{"formula": "BaPtSi3", "sg": "I4mm", "case": "-4.5% biaxial strain in the (001) plane, other dimensions held", "xc": "r²SCAN", "density of states within about 0.2 eV of the Fermi level [states/eV per atom]": 0.278, "energy relative to the unstrained cell [meV/atom]": 64.59, "mean in-plane stress, positive in tension [GPa]": -12.95}
{"formula": "Pd3S", "sg": "No. 63", "xc": "r2SCAN+D3(BJ)", "density of states within about 0.2 eV of the Fermi level [states/eV per atom]": 0.329}
{"formula": "TiNbO4", "sg": "No. 119", "xc": "LDA", "density of states within about 0.2 eV of the Fermi level [states/eV per atom]": 0.747, "spin polarisation near the Fermi level [%]": 47.92, "largest spin moment on one atom [μB]": 0.305}
{"formula": "Pd4AuCuSn4", "sg": "Pm", "case": "+1.2% uniaxial strain along [010]", "xc": "r²SCAN", "density of states within about 0.2 eV of the Fermi level [states/eV per atom]": 0.324, "energy relative to the unstrained cell [meV/atom]": 0.821, "uniaxial stress, positive in tension [GPa]": 1.171}
{"formula": "ScPd2Ga4", "sg": "R-3m", "xc": "GGA-PBEsol", "density of states within about 0.2 eV of the Fermi level [states/eV per atom]": 0.332, "shear modulus (Hill average) [GPa]": 34.72, "Young's modulus (Hill average) [GPa]": 94.66, "elastic constant C11 [GPa]": 182.0, "elastic constant C12 [GPa]": 99.66, "elastic constant C13 [GPa]": 76.29}
{"formula": "ordered Mg0.8Hg0.2Te", "sg": "No. 166", "case": "at 4 GPa", "xc": "HSE", "density of states within about 0.2 eV of the Fermi level [states/eV per atom]": 0.102}
{"formula": "Ca3YPt4", "sg": "No. 139", "case": "+0.75% uniaxial strain along [001]", "xc": "AM05", "density of states within about 0.2 eV of the Fermi level [states/eV per atom]": 0.312}
{"formula": "Lu3ScHfN4", "sg": "Cm", "case": "+1.5% shear strain between [010] and [100]", "xc": "optPBE-vdW", "density of states within about 0.2 eV of the Fermi level [states/eV per atom]": 0.317}
{"formula": "MnCo2Pd", "sg": "No. 156", "xc": "r²SCAN", "density of states within about 0.2 eV of the Fermi level [states/eV per atom]": 0.666, "mean Fermi velocity [10⁵ m/s]": 3.555, "spin polarisation near the Fermi level [%]": -56.18, "largest spin moment on one atom [μB]": 3.815, "orbital moment of the most magnetic element [μB]": 0.005}
{"formula": "V3Mo2Cr4", "sg": "No. 164", "xc": "GGA-PBEsol", "density of states within about 0.2 eV of the Fermi level [states/eV per atom]": 0.559}
{"formula": "Pt2Al3", "sg": "P63/mmc", "case": "at 3 GPa", "xc": "GGA-PBEsol", "density of states within about 0.2 eV of the Fermi level [states/eV per atom]": 0.404}
{"formula": "PtAgCu2", "sg": "No. 25", "xc": "HSE", "density of states within about 0.2 eV of the Fermi level [states/eV per atom]": 0.248}
{"formula": "Zr5TaGe4", "sg": "P4/m", "case": "-2% biaxial strain in the (001) plane", "xc": "GGA-PBEsol", "remark": "doubtful: the k-mesh, or the interpolation on it, may be too coarse", "density of states within about 0.2 eV of the Fermi level [states/eV per atom]": 0.651}
{"formula": "TiPt2S2Se4", "sg": "No. 164", "case": "+2% biaxial strain in the (0001) plane, other dimensions held", "xc": "GFN1-xTB (tight binding)", "remark": "doubtful: it relaxed to a cell whose proportions differ from the given one's by over 8%", "density of states within about 0.2 eV of the Fermi level [states/eV per atom]": 1.194, "energy relative to the unstrained cell [meV/atom]": 6.129, "mean in-plane stress, positive in tension [GPa]": 2.821}
{"formula": "Hf4TiVN4", "sg": "No. 8", "xc": "GGA-PBEsol", "density of states within about 0.2 eV of the Fermi level [states/eV per atom]": 0.466}
{"formula": "HfCuSn", "sg": "No. 189", "xc": "LDA", "remark": "doubtful: the k-mesh, or the interpolation on it, may be too coarse", "density of states within about 0.2 eV of the Fermi level [states/eV per atom]": 0.475}
{"formula": "Hf4Ru3Co", "sg": "Pmmm", "xc": "GGA-PBEsol", "density of states within about 0.2 eV of the Fermi level [states/eV per atom]": 0.533, "spin polarisation near the Fermi level [%]": 23.90, "largest spin moment on one atom [μB]": 0.579, "magnetocrystalline anisotropy (positive for an easy axis) [meV/atom]": 0.002, "magnetocrystalline anisotropy per volume (positive for an easy axis) [MJ/m³]": 0.017, "orbital moment of the most magnetic element [μB]": 0.040}
{"formula": "MgTiFe4", "sg": "F-43m", "case": "-0.5% uniaxial strain along [111]", "xc": "GGA-PBEsol", "remark": "doubtful", "density of states within about 0.2 eV of the Fermi level [states/eV per atom]": 0.737, "spin polarisation near the Fermi level [%]": 23.44, "largest spin moment on one atom [μB]": 1.537, "magnetocrystalline anisotropy (positive for an easy axis) [meV/atom]": 0.000, "magnetocrystalline anisotropy per volume (positive for an easy axis) [MJ/m³]": 0.006, "orbital moment of the most magnetic element [μB]": 0.035}
{"formula": "Y2Cr2C3", "sg": "No. 12", "case": "-1% biaxial strain in the (001) plane", "xc": "r2SCAN+rVV10+SOC", "density of states within about 0.2 eV of the Fermi level [states/eV per atom]": 0.606}
{"formula": "Co3Ni4", "sg": "I4/mmm", "case": "at 2 GPa", "xc": "GGA-PBEsol", "density of states within about 0.2 eV of the Fermi level [states/eV per atom]": 1.077, "spin polarisation near the Fermi level [%]": -71.58, "largest spin moment on one atom [μB]": 1.648}
{"formula": "MnAgIn2Te4", "sg": "No. 121", "case": "-3% biaxial strain in the (001) plane", "xc": "LDA", "density of states within about 0.2 eV of the Fermi level [states/eV per atom]": 0.360, "spin polarisation near the Fermi level [%]": -75.59, "largest spin moment on one atom [μB]": 4.250}
{"formula": "CaRhSe3", "sg": "No. 63", "case": "-1% biaxial strain in the (001) plane", "xc": "GGA-PBEsol", "density of states within about 0.2 eV of the Fermi level [states/eV per atom]": 0.438, "energy relative to the unstrained cell [meV/atom]": 1.752, "mean in-plane stress, positive in tension [GPa]": -1.412}
{"formula": "W2IrPtNi2", "sg": "P4mm", "case": "on the lattice of W2CoPtNi2", "xc": "vdW-DF-cx", "remark": "doubtful", "density of states within about 0.2 eV of the Fermi level [states/eV per atom]": 0.957}
{"formula": "SrCaPd2Cd4Si2", "sg": "C2", "xc": "r²SCAN", "density of states within about 0.2 eV of the Fermi level [states/eV per atom]": 0.471}
{"formula": "BaOsSbO6", "sg": "No. 149", "xc": "AM05", "density of states within about 0.2 eV of the Fermi level [states/eV per atom]": 0.404, "spin polarisation near the Fermi level [%]": 63.05, "largest spin moment on one atom [μB]": 1.681}
{"formula": "TiCrAl6", "sg": "P4/mmm", "xc": "GGA-PBEsol", "density of states within about 0.2 eV of the Fermi level [states/eV per atom]": 0.502, "spin polarisation near the Fermi level [%]": 16.03, "largest spin moment on one atom [μB]": 1.661, "magnetocrystalline anisotropy (positive for an easy axis) [meV/atom]": -0.001, "magnetocrystalline anisotropy per volume (positive for an easy axis) [MJ/m³]": -0.007, "orbital moment of the most magnetic element [μB]": -0.010}
{"formula": "IrCo2Cu2Al5", "sg": "No. 12", "xc": "r²SCAN", "density of states within about 0.2 eV of the Fermi level [states/eV per atom]": 0.457}
{"formula": "CrMo7", "sg": "No. 123", "xc": "GGA-PBEsol", "density of states within about 0.2 eV of the Fermi level [states/eV per atom]": 0.623}
{"formula": "ordered Mn2Ga0.5Al0.5N", "sg": "No. 187", "xc": "r²SCAN", "density of states within about 0.2 eV of the Fermi level [states/eV per atom]": 0.537, "spin polarisation near the Fermi level [%]": 9.49, "largest spin moment on one atom [μB]": 3.202}
{"formula": "MnNiSeS", "sg": "No. 25", "xc": "r2SCAN-L", "density of states within about 0.2 eV of the Fermi level [states/eV per atom]": 0.534, "mean Fermi velocity [10⁵ m/s]": 3.080}
{"formula": "Ta5V3", "sg": "No. 123", "xc": "GGA-PBEsol", "density of states within about 0.2 eV of the Fermi level [states/eV per atom]": 1.577}
{"formula": "CdSnZn2Te4", "sg": "No. 12", "xc": "MS-PBEl", "density of states within about 0.2 eV of the Fermi level [states/eV per atom]": 0.166}